First-principles data

Within r²SCAN, CaAgF4 (I4/mcm) is found to have an energy of formation of -2.8 eV/atom.
AgBF5 (C2/c) was studied in r²SCAN, where its net moment equals 0.0 μB/atom.